Calculated properties

* Zn2Ba [Imma]: r2SCAN meta-GGA ε_1 at 633 nm -0.56, imaginary permittivity ε″ at 633 nm 17
* GaCo4La [P-6m2]: r2SCAN meta-GGA ε_1 at 633 nm -5.1, imaginary permittivity ε″ at 633 nm 18
* Al2Cu5Sc [P4/mmm]: r2SCAN meta-GGA ε_1 at 633 nm -5.9, imaginary permittivity ε″ at 633 nm 12
* PdCo4Zr [F-43m]: r2SCAN meta-GGA ε_1 at 633 nm -5.3, imaginary permittivity ε″ at 633 nm 22
* CaPd4Zn2Al [R-3m]: r2SCAN meta-GGA ε_1 at 633 nm -7.7, imaginary permittivity ε″ at 633 nm 11
* Ag2CuCa5 [Pbam]: r2SCAN meta-GGA ε_1 at 633 nm -12, imaginary permittivity ε″ at 633 nm 7.7
* zirconium trialuminide [Pmmn]: r2SCAN meta-GGA ε_1 at 633 nm 9.2, imaginary permittivity ε″ at 633 nm 24
* RhMnNbTi [P4mm]: r2SCAN meta-GGA ε_1 at 633 nm -2.0, imaginary permittivity ε″ at 633 nm 30
* AlGa7 [Fm-3m]: r2SCAN meta-GGA ε_1 at 633 nm -63, imaginary permittivity ε″ at 633 nm 15
* TaNbMn2 [P4/mmm]: r2SCAN meta-GGA ε_1 at 633 nm 21, imaginary permittivity ε″ at 633 nm 40
* Pt3MgO8 [R-3m]: r2SCAN+rVV10 ε_1 at 633 nm 4.6, imaginary permittivity ε″ at 633 nm 2.1
* Mg2LaGe [P4/mmm]: r2SCAN meta-GGA ε_1 at 633 nm -8.8, imaginary permittivity ε″ at 633 nm 24